K2CaHfSe4 (P2/m)
functional: r2SCAN+rVV10
theoretical band gap: 1.2 eV

Cr$_3$CsTe$_5$ (C2/m)
functional: HSE06
theoretical band gap: 0.0 eV

PuAcLiO$_6$ (P312)
functional: HSE06
theoretical band gap: 2.1 eV

SnZnPt (F$\bar{4}$3m)
functional: HSE06
theoretical band gap: 0.0 eV

Zn2(PO4)(OH) (Pnnm)
functional: HSE06
theoretical band gap: 5.2 eV

MnCa$_5$P$_4$ (Cm)
functional: HSE06
theoretical band gap: 2.0 eV

Pu$_2$Br$_3$F$_2$ (C2/m)
functional: HSE06
theoretical band gap: 0.4 eV

FeNiCu2 (Pmm2)
functional: r2SCAN
theoretical band gap: 0.0 eV

HfGaLiBr$_6$ (P$\bar{3}$1c)
functional: HSE06
theoretical band gap: 2.8 eV

Cu$_3$As (tricopper arsenide) (Pm$\bar{3}$m)
functional: HSE06
theoretical band gap: 0.0 eV

BePt$_4$Pa$_2$Si$_3$ (P$\bar{4}$m2)
functional: r2SCAN
theoretical band gap: 0.0 eV

Pt$_2$Pd$_3$Fe$_2$ (C2/m)
functional: HSE06
theoretical band gap: 0.0 eV

Ti3TaN2 (Cmcm)
functional: HSE06
theoretical band gap: 0.0 eV

TcMgEu$_2$O$_6$ (C2/m)
functional: HSE06
theoretical band gap: 0.5 eV

PaTl$_2$Br$_4$F$_2$ (C2/m)
functional: HSE06
theoretical band gap: 2.9 eV

PdNi$_4$Se$_8$ (C2/m)
functional: r2SCAN
theoretical band gap: 0.0 eV

BeRb$_3$F$_5$ (I4/mcm)
functional: HSE06
theoretical band gap: 8.2 eV

Ra2SrIrO6 (Fm-3m)
functional: HSE06
theoretical band gap: 1.8 eV

Ba$_3$Bi$_2$P$_4$O$_{16}$ (C2/c)
functional: HSE06
theoretical band gap: 5.5 eV

AlTi$_5$ (P$\bar{6}$2m)
functional: r2SCAN
theoretical band gap: 0.0 eV

BaPt6B3 (P1)
functional: r2SCAN
theoretical band gap: 0.0 eV

Fr$_2$HF (I4$_1$/amd)
functional: HSE06
theoretical band gap: 3.6 eV

Rb2Y2PaS6 (C2/m)
functional: HSE06
theoretical band gap: 2.0 eV

AlGa$_9$Mg$_2$ (P4/mmm)
functional: r2SCAN
theoretical band gap: 0.0 eV